Computed values

orthorhombic SnGe (tin germanide) (Cmc2_1) / DFT (LDA) / density of states N(E) averaged over approximately E_F ± 0.2 eV 0.517 states/eV per atom / average electron speed at the Fermi level 8.237 10⁵ m/s
orthorhombic C6 Mo1 Si4 Ti1 (Pmm2) / DFT-r2SCAN / volume 11.2 Å^3/atom